Computed values

The (100) surface of MoCr4 (space group I4/m) (16.1 Å film) was studied in DFT (PBEsol), where its theoretical VBM–CBM gap equals 0.00 eV.

Within DFT-LDA, the (101) surface of Rb2TcCl2Br4 (space group I4/mmm) (17.5 Å film) is found to have a WF of 5.09 eV.

Within SCAN+rVV10, the (10-10) surface of Sr2CaAg6 (space group P6/mmm) (21.2 Å film) is found to have an electronic density of states near the Fermi level (within about 0.2 eV) of 0.337 states/eV per atom.

Within MS1, a neutral Zn-on-Cd antisite (site 2 of 3) in Cd3Hg2ZnTe6 (space group P1) (36-atom cell, from the pure elements) (remark: doubtful: it includes the strain energy of another functional's geometry) is found to have an energy of formation of -0.01 eV.

The (010) surface of Cs2BaI4 (space group C2/m) (12.7 Å film) was studied in r2SCAN meta-GGA, where its theoretical VBM–CBM gap equals 3.62 eV.

Within r2SCAN meta-GGA, Ag substituting for Au (10-fold site) in MgAu5As (space group P4/mmm) (1 in 20) is found to have a substitution energy of 0.02 eV.

Within PET-MAD-S 1.6 (machine-learned potential), ReSeTe (space group F-43m) is found to have a formation energy from the elements of -0.33 eV atom⁻¹.

Within PET-MAD-S 1.6 (machine-learned potential), a neutral Nb-on-Ti antisite in TiNb2 (space group I4/mmm) (27-atom cell, Nb-rich) is found to have an energy of formation of -0.10 eV.

ScZr3Ru4 (space group R-3m) was studied in HSEsol, where its theoretical VBM–CBM gap equals 0.00 eV.

Within r2SCAN meta-GGA, Zr substituting for Fe in FeGe2 (space group I4/mcm) (1 in 8) is found to have an electronic density of states near the Fermi level (within about 0.4 eV) of 0.390 states/eV per atom, a spin polarisation near the Fermi level of -9.11 % and a largest local magnetic moment (spin contribution) of 2.261 μB.

The (10-10) surface of Hf2Zr7 (space group P-62m) (14.9 Å film) was studied in r²SCAN+SOC (remark: doubtful: it includes the strain energy of another functional's geometry), where its specific surface energy equals 1.83 J/m^2.

A neutral Mg vacancy (next to 12 Mg) in Mg14NbGa (space group P-6m2) (32-atom cell) was studied in TASK (remark: doubtful: the average over energy may be far from the value at the Fermi level itself, and can even change the other way), where its electronic density of states near the Fermi level (within about 0.4 eV) equals 0.368 states/eV per atom.

Within PBEsol+DMFT, the (110) surface of IrCoGa2 (space group P4/mmm) (6.3 Å film) is found to have a long-time d-shell moment in the paramagnet (maximum over sites) of 0.752 μB, a max. d-shell μ_inst of 1.538 μB and a m*/m_band of 2.111.

Within DFT (PBEsol), Sr3Au2Sn (space group P4/mmm) is found to have a C33 of 63.86 GPa, a C44 of 24.58 GPa, an isotropic Poisson ratio (VRH) of 0.276, a polycrystalline longitudinal sound velocity of 3.079 km s⁻¹, an aggregate shear-wave velocity VS of 1.712 km s⁻¹ and a Debye temperature ΘD from the average sound velocity of 186.7 K.

The (101) surface of Ir2PdGa3 (space group P4/mmm) (11.2 Å film) was studied in r²SCAN+SOC, where its electronic density of states near the Fermi level (within about 0.2 eV) equals 0.352 states/eV per atom.

vanadium monoselenide (VSe) (space group Pnma) was studied in vdW-DF-C09, where its electronic density of states near the Fermi level (within about 0.4 eV) equals 0.846 states/eV per atom.

A neutral vacant vanadium site (next to 4 Mo and 4 V) in V3Mo (space group Fm-3m) (32-atom cell) was studied in r2SCAN meta-GGA, where its electronic density of states near the Fermi level (within about 0.4 eV) equals 1.246 states/eV per atom.

The (11-20) surface of InAlSbAs (space group P3m1) (4.3 Å film) was studied in HISS, where its VBM depth below vacuum equals 5.97 eV.

Within r2SCAN meta-GGA, FePdTe4 (space group P2/m) is found to have a total magnetic moment per atom of 0.20 μB/atom.

The (010) surface of Mn3Fe2Co (space group Cmm2) (3.9 Å film) was studied in r2SCAN meta-GGA, where its total magnetic moment per atom equals 3.36 μB/atom.

Within r2SCAN meta-GGA, a neutral La interstitial in La2AuGa7 (space group P-4m2) (30-atom cell) is found to have a maximum change in position of a host atom of 1.689 Å.

Sc8AlInBi2N4 (space group Imm2) was studied in BEEF-vdW, where its electronic density of states near the Fermi level (within about 0.4 eV) equals 0.496 states/eV per atom.

GaAlS3 (space group R3c) was studied in DFT (PBEsol), where its Debye temperature ΘD from the average sound velocity equals 454.6 K.

Within DFT (PBEsol), W substituting for Ni in Ni2In3 (space group P-3m1) (1 in 12) (remark: doubtful) is found to have a substitution energy of 2.87 eV.